TASK predicts that interstitial O near the interface of SiO2 on the polar faces of Al0.25Ga0.75N (5.7 Å into the amorphous SiO2 from interface 2, the N face, (000-1), of Al0.25Ga0.75N against SiO2, bonded to 1 O + 1 Si at charge +1, bonded to 1 Ga + 1 Si at charge -2) (remark: one site in one model; one charge is only metastable; the same calculation in HSE06 missed its lab check) has a Fermi level position above the Al₀.₂₅Ga₀.₇₅N VBM where the stable charge state changes between +1 and 0 of -0.25 eV.